DFT results

formula  symmetry  case  method  remark  result
amorphous InZnO_x (In/Zn = 1/3)  -  O atom (bonded to 4 Zn; 3.45 Å from the defect) at an O vacancy holding one H (charge +1; as H on metal; the missing O was bonded to 4 Zn; nearest metals Zn at 1.7 Å, Zn at 2.0 Å, Zn at 2.4 Å, Zn at 2.6 Å and Zn at 3.4 Å)  DFT-r2SCAN  such values missed their lab check; a learned potential made the glass; includes a lasting rearrangement of the glass  nuclear quadrupole coupling constant C_Q of ¹⁷O -2.03 MHz; asymmetry parameter of the nuclear quadrupole interaction 0.73
ZnS  #216  three-layer twin on (111), for the pair of bounding faces  DFT-r2SCAN  not checked against measurements  fault energy per unit area 11.7 mJ/m²; unrelaxed fault energy 12.1 mJ/m²
OH-covered Cu2O(100) (5.6 bridging OH per nm²), a model for native Cu oxide  -  reaction C4H9S* + H2O → BuSH + OH* at a full inhibitor layer of butanethiol (bound by BuSH + OH* → C4H9S* + H2O; 5.6 per nm²), cell footprint 1.43 nm²  HSE06-D3(BJ)//r2SCAN+rVV10  r2SCAN+rVV10 missed its lab check on layers' densities and losses  activation energy from the adsorbed state 2.29 eV; E_TS relative to the separated reactants 2.16 eV; reaction energy from the separated reactants to the separated products 1.57 eV
TiN (100), bare  -  reaction RuO4 → RuO3* + O* at a full inhibitor layer of ethanethiol (bound by EtSH → C2H5S* + ½ H2; 5.0 per nm²), less one molecule per cell,, cell footprint 1.78 nm²  r2SCAN+rVV10  its electronic state is in doubt; other bonds change too; the inhibitors move aside, over an unknown barrier  TS bond length of the reacting Ru–O pair 2.40 Å; TS bond length of the reacting Ru–Ti pair 3.11 Å; TS bond length of the reacting O–Ti pair 2.04 Å
gas-phase bond cleavage in IrOI2⁻ yielding IrI2 + O⁻  -  -  ωB97M-V//ωB97X-D3(BJ)  not checked against measurements; unsure, as CCSD(T) disagrees  dissociation energy (T = 0 K) 5.69 eV
Cl on S's site beside Cl on S's site across the layer in free-standing monolayer 2H-MoS2  -  -  DFT-HSE06  a lower bound, as the guest's own compounds aren't counted; not checked against measurements  formation energy of the neutral defect under Mo-rich conditions, with μ_Cl referenced to Cl2 gas -0.55 eV; formation energy of the neutral defect under S-rich conditions, with μ_Cl referenced to Cl2 gas 2.37 eV
a-InGaZnO (In:Ga:Zn = 3:1:1)  -  O atom (bonded to 3 In at 2.06 to 2.08 Å), quenched sample no. 4, free of defects  r2SCAN with semicore states  such values missed their lab check; a learned potential made the glass  nuclear quadrupole coupling constant C_Q of ¹⁷O 5.33 MHz
gas-phase dissociation Ge(OH)(dmamp) → Ge(OH) + dmamp  -  dmamp: 1-dimethylamino-2-methyl-2-propoxo  r2SCAN-D4//ωB97X-D3(BJ)  not checked against measurements  bond strength (BDE, 0 K) 4.17 eV